- tetragonal tin monoxide, complex of a F-on-O substitution and a N-on-O substitution, charge 0, C2 symmetry: RPBE at r2SCAN's lattice mean N–Sn distance over 4 neighbors of the defect N atom in a 72-site cell with one k-point 2.201 angstrom, mean F–Sn distance over 2 neighbors of the defect F atom in a 72-site cell with one k-point 2.331 angstrom